Task: estimate the GGA-PBEsol result for NaBiZr₂O₆ (Pmm2, No. 25) (remark: doubtful).
Answer: hole mass (harmonic mean over directions) 1.775 m_e

Q: What does DFT-LDA give for GeZn5O6 (P3m1)?
A: The hole mass (harmonic mean over directions) is 3.077 m_e.

Q: What does r2SCAN meta-GGA give for Si₂N₂O (Cmc2₁, No. 36) (-3% (010) biaxial strain) (remark: doubtful)?
A: The hole mass (harmonic mean over directions) is 3.617 m_e.

Q: What does GFN1-xTB (tight binding) give for 2H-WSSe (P6₃mc, No. 186) (+2% (0001) biaxial strain, out-of-plane dimension fixed)?
A: The hole mass (harmonic mean over directions) is 0.646 m_e, the energy relative to the unstrained cell is 9.611 meV/atom and the mean in-plane stress, positive in tension is 4.147 GPa.